Computed values

r²SCAN on r²SCAN+rVV10 geometries gives a C atom (bonded to 3 H and Zn; one of 2 alike) of intact adsorbed ZnMe2 on Ru(0001) (clean surface) (surface coverage 0.99 nm⁻²) (remark: at best metastable, as a reacted form is lower) a Bader atomic charge q(C) in the electronic ground state of -0.41 e, a Bader charge on C in the core-hole state, including the charge of the hole of -1.23 e and a number of electrons gained by the adsorbate on core-hole formation from Bader analysis, which overestimates the charge transfer of 0.56.
HSE06 on r²SCAN geometries gives an O atom (bonded to 2 In and 1 Zn; to 3 In and 1 Zn without the defect; 3.03 Å from the defect) at an O vacancy with one H 2.2 Å away (charge -1; as H on metal; the missing O was bonded to 2 In and 1 Zn; the metals nearest to the vacant site are In at 1.6 Å, In at 1.8 Å, Zn at 2.3 Å, In at 3.2 Å and In at 3.3 Å) in amorphous indium-zinc oxide (1:1 In:Zn) (remark: such values missed their lab check; a learned potential made the glass; the structure isn't a minimum in HSE06; it may ionize in a larger cell; metals trap two of the electrons, and in HSE06 such forms are almost never as stable as charge +1) a NQCC C_Q for ¹⁷O of 3.48 MHz.
DD-r²SCAN gives F on N's site next to Ge on Ga's site in wurtzite GaN (P63mc) (in its lowest form at each charge) (remark: not checked against measurements) a relaxation volume of the defect with charge +1, electron chemical potential at the VBM of 5.5 Å^3, a relaxation volume in charge state +1 with the Fermi level at the conduction band minimum of 11.5 Å^3, a biaxial strain coefficient of the formation energy ((001) plane, tensile strain positive) in charge state +1, Fermi energy at the valence-band maximum of -165 meV/%, a lowest slope of formation energy vs. tensile strain among defect orientations, uniaxial stress along [100], charge +1, Fermi level at the valence band maximum of -78 meV/% and a strain coefficient of the formation energy (tension positive) for uniaxial loading along [100] with free lateral relaxation, most positive over orientations, charge +1, Fermi level at EV of -11 meV/%.
BEEF-vdW on rev-vdW-DF2 geometries gives an ordered monolayer of the sulfonic acid C18H38O3S (R-SO3H → RSO3* + H*, R = octadecyl, H* on a surface anion) on bare tetragonal SrTiO3(001), SrO-ended (Γ = 2.2 molecules nm⁻², 2/cell) (remark: this kind of calculation missed its lab check; such changes were mostly too negative) a ΔWF upon coating (vacuum-level offset, band bending not included) of 1.69 eV.
r²SCAN+rVV10//rev-vdW-DF2 gives SiH₃N(CH₃)₂* dissociation into SiH₂N(CH₃)₂* and H* on Si-terminated Mo₃Si(110) with 7.4 preadsorbed Br atoms per nm² (A = 1.35 nm²) (remark: the same calculation in rev-vdW-DF2 missed its lab check on clean surfaces' barriers; getting through the layer probably has a higher barrier) a reaction barrier measured from the adsorbed reactant of 0.87 eV and an apparent activation energy relative to the gas-phase reactant of 0.42 eV.
r²SCAN molecular dynamics gives one impact of a neutral 50 eV Ar atom on bare (110) face of W (incidence angle 55° from the surface normal, impact parameters 1.26 and 1.01 Å to two top-layer W atoms, slab at 0 K, depth measured from the topmost host atom, positive inward) (remark: one trajectory, not a mean) a kinetic energy of the impinging particle at a simulation time of 0.8 fs of 50.02 eV, a kinetic energy of the impinging particle at a simulation time of 5 fs of 49.99 eV, a kinetic energy of the impinging particle at a simulation time of 9.2 fs of 49.95 eV, a kinetic energy of the impinging particle at a simulation time of 13.4 fs of 49.83 eV, a kinetic energy of the impinging particle at a simulation time of 17.6 fs of 49.47 eV and a kinetic energy of the impinging particle at a simulation time of 21.8 fs of 48.69 eV.
rev-vdW-DF2 predicts that bond scission in AlH(CH₃)₂* giving AlH(CH₃)* and CH₃* on the Al-terminated (110) facet of Al₃Ta bearing 17.2 Al adatoms per nm² (A = 1.4 nm²) (remark: the barrier may be too high, as the path starts above the reactants' lowest state) has a stretched Al-C bond length in the TS geometry (bond breaking) of 2.49 angstrom, a TS imaginary mode frequency with a frozen slab (absolute value) of 93 cm-1, a Q_ads^TS (Bader, net) of -0.90 e and a ZPE difference between transition state and initial state of -0.02 eV.
DD-PBE0 on HSE06 geometries gives a W-for-Hf substitution paired with an O monovacancy in HfZrO₄ (HZO) (Pc) (polar orthorhombic phase, Hf and Zr in alternate (001) planes, charge +1, spin 1/2, on the O site with 2 Hf and 2 Zr at a mean 2.19 Å, about C1 symmetry, nucleus: Zr with 6 O at 2.06 to 2.23 Å, 3.41 Å from the atom with the most spin) (remark: not checked against measurements) a ⁹¹Zr quadrupole coupling constant CQ of -49.5 MHz.